Calculated properties

Within r2SCAN+rVV10, P42/nmc Hf0.5Zr0.5O2 containing 12.5 cation% Gd, 6.25 cation% Ti and compensating vacancies on 3.12% of O sites (zero external stress, random alloy modelled by one Hf13Zr13Gd4Ti2O62 SQS) (remark: not checked against measurements; the tetragonal cell is distorted, and is tetragonal only on average) is found to have an orientationally averaged ε∞ of 4.84.